Simulation summary

BiAu3Mg4 [R-3m], neutral B at an interstitial site (B_i), 32-atom simulation cell; PBEsol; D(E) averaged from about 0.4 eV below to about 0.4 eV above EF: 0.284 states/eV per atom
AgCu4 [C2/m], Mn substituting for Cu, 1 in 24; r2SCAN; D(E) averaged from about 0.4 eV below to about 0.4 eV above EF: 0.289 states/eV per atom; spin polarization ratio near the Fermi energy: -7.53 %; total magnetic moment per cell: 4.294 μ_B; highest spin moment of any atom: 4.117 μ_B